DFT results

[r2SCAN+rVV10] HgTe2 [Pnnm]: net moment = 0.00 μB/atom
[r2SCAN] CsBi3O5 [P21/c]: net moment = 0.00 μB/atom